DFT results

According to RPBE, the Li-Ag-Sn compound Li2AgSn (No. 216) (remark: not checked against measurements) has a ρλ at constant λ of 12.7 ×10⁻¹⁶ Ω m².

At the LAK level, the nickel lead sulfide Ni3Pb2S2 (No. 166) (r2SCAN-optimized geometry) shows a product of bulk resistivity and electron mean free path for current along a, with constant mean free path of 27.3 ×10⁻¹⁶ Ω m², a ρλ along the c axis at constant λ of 44.6 ×10⁻¹⁶ Ω m² and a ρλ product (constant mean free path, from the direction-averaged conductivity) of 31.4 ×10⁻¹⁶ Ω m².

According to HSE06, the Y-Au-Sn compound Y2Au2Sn (No. 136) (r2SCAN-optimized geometry) has a product of bulk resistivity and electron mean free path for current along a, with constant mean free path of 43.8 ×10⁻¹⁶ Ω m², a ρλ along the c axis at constant λ of 16.9 ×10⁻¹⁶ Ω m² and a ρλ product (constant mean free path, from the direction-averaged conductivity) of 28.6 ×10⁻¹⁶ Ω m².

At the GGA-PBEsol level, the Y-Cu compound YCu (No. 221) (r2SCAN-optimized geometry) shows a ρλ at constant λ of 11.5 ×10⁻¹⁶ Ω m².

At the r²SCAN level, the Zr-Cu-Cd compound ZrCu2Cd (No. 225) (r2SCAN-optimized geometry) shows a ρλ at constant λ of 15.8 ×10⁻¹⁶ Ω m².

According to r²SCAN+SOC, CaF2-type Al2Pt (remark: not checked against measurements) has a ρλ at constant λ of 8.57 ×10⁻¹⁶ Ω m².

According to LAK, the Pt-In compound Pt3In7 (No. 229) (r2SCAN-optimized geometry) has a ρλ at constant λ of 21.4 ×10⁻¹⁶ Ω m².

According to HSE06, B2 AlPd (r2SCAN-optimized geometry) has a ρλ at constant λ of 8.10 ×10⁻¹⁶ Ω m².